Calculated properties

| crystal | space group | system | theory | remark | calculated direct band gap [eV] |
|---|---|---|---|---|---|
| GeC | R-3m | +1% uniaxial strain along [1-100] | HSEsol | - | 2.411 |
| α-GeTe | - | +3% biaxial strain in the (11-20) plane | DFT-PBEsol | doubtful: the gap is so narrow that the bands may be crossed or inverted | 0.534 |